{"formula": "ZrCuIn", "sg": "F-43m", "xc": "MACE-MPA-0 (machine-learned potential)", "volume [Å³/atom]": 20.5}
{"formula": "ordered Zr0.6Ti0.4N (010) surface", "sg": "Immm", "case": "6.7 Å film", "xc": "r2SCAN meta-GGA", "surface energy [J/m2]": 1.47}
{"formula": "ordered Ge2.75Si0.25C", "sg": "Pm", "case": "neutral V(Ge) defect (site 7 of 11), 48-atom cell, from the pure elements", "xc": "r2SCAN+SOC", "remark": "doubtful: it includes the strain energy of another functional's geometry", "formation energy [eV]": 0.36}
{"formula": "AgIn3P2Te2", "sg": "P-4m2", "xc": "DFT (PBEsol)", "shear modulus (Hill average) [GPa]": 19.82, "Young's modulus (Hill average) [GPa]": 53.01, "elastic constant C11 [GPa]": 84.93, "elastic constant C12 [GPa]": 31.81, "elastic constant C13 [GPa]": 45.39}
{"formula": "RbScGeCl6", "sg": "P312", "xc": "PET-OMat-S+D3(BJ) (machine-learned potential)", "elastic constant C44 [GPa]": 8.15, "Poisson's ratio (Hill average)": 0.360, "longitudinal speed of sound in a polycrystal [km/s]": 3.053, "transverse speed of sound in a polycrystal [km/s]": 1.429, "elastic Debye temperature [K]": 153.3}
{"formula": "Sc2IrPt (110) surface", "sg": "P4/mmm", "case": "9.1 Å film", "xc": "r2SCAN+SOC", "remark": "doubtful: it includes the strain energy of another functional's geometry", "surface energy [J/m2]": 1.60}
{"formula": "Na8Ca4Ge4ICl23", "sg": "P1", "xc": "DFT-LDA", "computed widest gap near the Fermi level [eV]": 3.634, "computed gap between filled and empty levels [eV]": 3.634}
{"formula": "Ba2Bi5As", "sg": "Cm", "xc": "HSE06 hybrid DFT", "remark": "doubtful: it includes the strain energy of another functional's geometry", "formation energy [eV/atom]": -0.55}
{"formula": "TaOsSb (110) surface", "sg": "F-43m", "case": "10.9 Å film", "xc": "HSE06 hybrid DFT", "electron affinity [eV]": 4.09}
{"formula": "Sr2AgPdNi8", "sg": "P-6m2", "xc": "r2SCAN meta-GGA", "remark": "doubtful", "net magnetic moment [μB/atom]": 0.38}
{"formula": "Ta4MoS3Se7", "sg": "Cm", "case": "Cl(S) defect (site 1 of 3), 1 in 9", "xc": "rVV10", "density of states within about 0.4 eV of the Fermi level [states/eV per atom]": 0.554}
{"formula": "PtPdV6Si4", "sg": "Pm", "xc": "DFT (PBEsol)", "volume [Å³/atom]": 13.2}
{"formula": "NiAu3", "sg": "C2/m", "case": "Mn(Ni) defect, 1 in 8", "xc": "r2SCAN meta-GGA", "density of states within about 0.4 eV of the Fermi level [states/eV per atom]": 0.565, "spin polarisation near the Fermi level [%]": -9.01, "net spin moment of the cell [μB]": 5.144, "largest spin moment on one atom [μB]": 4.257}
{"formula": "Hf2TlC MAX phase", "case": "B(C) defect, 1 in 8", "xc": "mBEEF", "remark": "doubtful: it includes the strain energy of another functional's geometry", "substitution energy [eV]": 1.11}
{"formula": "MgCd5Y8Ag2", "sg": "I4/mmm", "xc": "PET-MAD-S 1.6 (machine-learned potential)", "transverse speed of sound in a polycrystal [km/s]": 2.194, "elastic Debye temperature [K]": 247.0}
{"formula": "Co5Ge", "sg": "Cmmm", "xc": "r2SCAN+rVV10", "density of states within about 0.4 eV of the Fermi level [states/eV per atom]": 0.703, "spin polarisation near the Fermi level [%]": -54.32, "largest spin moment on one atom [μB]": 1.813}